Simulation summary

According to r2SCAN+rVV10, wurtzite AlN with Ca on 12.5% of the cation sites and Ti on 12.5% of the cation sites (stress-free, one quasi-random Al36Ca6Ti6N48 cell, uniform polarization reversal through the layered hexagonal structure) has a mean anion displacement relative to the cations of 1.138 Å and a path-averaged dynamical charge of the anion of -3.04 e.

At the r2SCAN+rVV10 level, polar orthorhombic (Pca21) Hf0.5Zr0.5O2 with La on 6.25% of the cation sites and compensating vacancies on 1.56% of the O sites (stress-free, one quasi-random Hf15Zr15La2O63 cell, uniform polarization reversal with the polar and spacer layers swapping roles) shows a mean anion displacement relative to the cations of 0.512 Å and a path-averaged dynamical charge of the anion of -1.95 e.

At the r2SCAN+rVV10 level, polar orthorhombic (Pca21) Hf0.5Zr0.5O2 with Ga on 3.12% of the cation sites and Ta on 3.12% of the cation sites (stress-free, one quasi-random Hf15Zr15GaTaO64 cell, uniform polarization reversal with the polar and spacer layers swapping roles) shows a mean anion displacement relative to the cations of 0.549 Å and a path-averaged dynamical charge of the anion of -1.96 e.

At the r2SCAN+rVV10 level, Pca2_1 HfO₂:Zr (25% of cation sites) with the dopants placed in successive adjacent cation planes perpendicular to the polar phase's c axis (stress: 0, cell: Hf₂₄Zr₈O₆₄, polarization switching: homogeneous, path: via tetragonal) shows a mean anion displacement relative to the cations of 0.572 Å and a path-averaged dynamical charge of the anion of -1.95 e.

At the r2SCAN+rVV10 level, Al,Ta-codoped polar orthorhombic HfO₂ (Pca2₁) with 12.5% Al and 12.5% Ta on the cation sites (zero external stress, single Hf₂₄Al₄Ta₄O₆₄ SQS cell, concerted ferroelectric switching by O migration across the cation layers via Pbcm) shows a mean anion displacement relative to the cations of 0.835 Å and a path-averaged dynamical charge of the anion of -2.03 e.

According to r2SCAN+rVV10, Cd-substituted polar orthorhombic ZrO₂ with Cd on 6.25% of cation sites and 3.12% of the O sites vacant to compensate it (unstressed, a single quasi-random Zr₃₀Cd₂O₆₂ supercell, uniform P reversal in which polar and spacer layers trade places) has a mean anion displacement relative to the cations of 0.532 Å and a path-averaged dynamical charge of the anion of -1.98 e.

At the r2SCAN+rVV10 level, Fe-substituted polar orthorhombic Hf₀.₅Zr₀.₅O₂ with Fe on 6.25% of cation sites and 1.56% of the O sites vacant to compensate it (unstressed, a single quasi-random Hf₁₅Zr₁₅Fe₂O₆₃ supercell, uniform P reversal in which polar and spacer layers trade places) shows a mean anion displacement relative to the cations of 0.533 Å and a path-averaged dynamical charge of the anion of -1.95 e.

According to r2SCAN+rVV10, Mn-substituted polar orthorhombic Hf₀.₅Zr₀.₅O₂ with Mn on 6.25% of cation sites and 3.12% of the O sites vacant to compensate it (zero external stress, single Hf₁₅Zr₁₅Mn₂O₆₂ SQS cell, concerted ferroelectric switching by O migration across the cation layers via Pbcm) has a mean anion displacement relative to the cations of 0.697 Å and a path-averaged dynamical charge of the anion of -1.99 e.

At the r2SCAN+rVV10 level, wurtzite-structure GaN with 12.5% cation-site occupancy by hafnium and 4.17% charge-compensating metal-site vacancies (unstressed, one Ga₄₀Hf₆N₄₈ SQS, uniform polarity inversion across the flat-layer hexagonal state) shows a mean anion displacement relative to the cations of 1.191 Å and a path-averaged dynamical charge of the anion of -2.97 e.

At the r2SCAN+rVV10 level, (Li, In)-codoped w-ZnO with Li on 4.17% and In on 4.17% of cation sites (unstressed, one Zn₄₄Li₂In₂O₄₈ SQS, uniform polarity inversion across the flat-layer hexagonal state) shows a mean anion displacement relative to the cations of 1.238 Å and a path-averaged dynamical charge of the anion of -2.00 e.

At the r2SCAN+rVV10 level, polar orthorhombic (Pca21) HfO2 with Mg on 3.12% of the cation sites and compensating vacancies on 1.56% of the O sites ((111) film at +2% biaxial strain, one quasi-random Hf31MgO63 cell, uniform polarization reversal through the tetragonal structure) (remark: the tetragonal structure is distorted) shows a mean anion displacement relative to the cations of 0.500 Å and a path-averaged dynamical charge of the anion of -1.94 e.

According to r2SCAN+rVV10, FE o-phase ZrO₂ (Pca2_1) containing substitutional La (12.5% of cations, filling adjacent bc cation planes in turn) and compensating O vacancies (3.12% of O sites) (shift-across path via Pbcm (O crosses the cation planes), homogeneous reversal, Zr₂₈La₄O₆₂ cell, zero stress) (remark: a more distorted form of the stress-free polar phase is lower; includes an atom's hop to another site) has a mean anion displacement relative to the cations of 0.775 Å and a path-averaged dynamical charge of the anion of -2.01 e.

According to r2SCAN+rVV10, wurtzite GaN with Mg on 4.17% of the cation sites and Zr on 4.17% of the cation sites (stress-free, one quasi-random Ga44Mg2Zr2N48 cell, uniform polarization reversal through the layered hexagonal structure) has a mean anion displacement relative to the cations of 1.265 Å and a path-averaged dynamical charge of the anion of -2.98 e.

According to r2SCAN+rVV10, Ce-doped polar orthorhombic ZrO₂ (Pca2₁) with Ce on 6.25% of cation sites (biaxially strained (-1%) (111) film, single Zr₃₀Ce₂O₆₄ SQS, coherent polarization reversal through the tetragonal structure) has a mean anion displacement relative to the cations of 0.574 Å and a path-averaged dynamical charge of the anion of -1.97 e.

According to r2SCAN+rVV10, Mg-substituted polar orthorhombic ZrO₂ with Mg on 3.12% of cation sites and 1.56% of the O sites vacant to compensate it (ε = -3% (biaxial), (111) film, Zr₃₁MgO₆₃ SQS supercell, uniform P reversal, oxygen moving across the cation planes via a Pbcm structure) has a mean anion displacement relative to the cations of 0.687 Å and a path-averaged dynamical charge of the anion of -1.98 e.

According to r2SCAN+rVV10, Pca21-phase ZrO₂ with silicon on 6.25% of its cation sites and charge-uncompensated vacancies on 3.12% of its O sites (zero external stress, single Zr₃₀Si₂O₆₂ SQS cell, concerted ferroelectric switching by O migration across the cation layers via Pbcm) has a mean anion displacement relative to the cations of 0.784 Å and a path-averaged dynamical charge of the anion of -2.08 e.

According to r2SCAN+rVV10, La,Nb-codoped polar orthorhombic ZrO₂ (Pca2₁) with 6.25% La and 6.25% Nb on the cation sites (zero stress, one Zr₂₈La₂Nb₂O₆₄ SQS supercell, coherent switching path through the t-phase) has a mean anion displacement relative to the cations of 0.558 Å and a path-averaged dynamical charge of the anion of -1.98 e.

According to r2SCAN+rVV10, In,Ta-codoped polar orthorhombic HfO₂ (Pca2₁) with 12.5% In and 12.5% Ta on the cation sites (unstressed, a single quasi-random Hf₂₄In₄Ta₄O₆₄ supercell, uniform P reversal in which polar and spacer layers trade places) has a mean anion displacement relative to the cations of 0.569 Å and a path-averaged dynamical charge of the anion of -1.95 e.

At the r2SCAN+rVV10 level, Sc-substituted polar orthorhombic ZrO₂ with Sc on 6.25% of cation sites and 1.56% of the O sites vacant to compensate it (-1% biaxially strained (111) film, disorder represented by a single Zr₃₀Sc₂O₆₃ SQS, concerted polarization flip, polar and spacer layers exchanging roles) shows a mean anion displacement relative to the cations of 0.563 Å and a path-averaged dynamical charge of the anion of -1.97 e.

At the r2SCAN+rVV10 level, Pca2_1 HfO₂:Zr (50% of cation sites) with the dopants placed in successive adjacent cation planes perpendicular to the polar phase's c axis (Hf₁₆Zr₁₆O₆₄ cell, zero applied stress, homogeneous P reversal with polar → spacer and spacer → polar layer transformation) shows a mean anion displacement relative to the cations of 0.573 Å and a path-averaged dynamical charge of the anion of -1.96 e.

At the r2SCAN+rVV10 level, Gd,F-codoped polar orthorhombic Hf₀.₅Zr₀.₅O₂ (Pca2₁) with Gd on 6.25% of cation sites and F on 3.12% of anion sites (zero external stress, single Hf₁₅Zr₁₅Gd₂O₆₂F₂ SQS cell, concerted ferroelectric switching by O migration across the cation layers via Pbcm) shows a mean anion displacement relative to the cations of 0.704 Å and a path-averaged dynamical charge of the anion of -1.96 e.

According to r2SCAN+rVV10, Ti-doped polar orthorhombic Hf₀.₅Zr₀.₅O₂ (Pca2₁) with Ti on 6.25% of cation sites (biaxially strained (+1%) (111) film, single Hf₁₅Zr₁₅Ti₂O₆₄ SQS, coherent polarization reversal through the tetragonal structure) has a mean anion displacement relative to the cations of 0.538 Å and a path-averaged dynamical charge of the anion of -1.95 e.

According to r2SCAN+rVV10, Ca-substituted polar orthorhombic HfO₂ with Ca on 3.12% of cation sites and 1.56% of the O sites vacant to compensate it (ε = -3% (biaxial), (111) film, Hf₃₁CaO₆₃ SQS supercell, uniform P reversal, oxygen moving across the cation planes via a Pbcm structure) has a mean anion displacement relative to the cations of 0.651 Å and a path-averaged dynamical charge of the anion of -2.02 e.

At the r2SCAN+rVV10 level, lutetium-doped wurtzite GaN (8.33% of cation sites) (film orientation (0001), biaxial strain 0%, one Ga₄₄Lu₄N₄₈ SQS, switching path: uniform, via layered hexagonal) shows a mean anion displacement relative to the cations of 1.262 Å and a path-averaged dynamical charge of the anion of -2.98 e.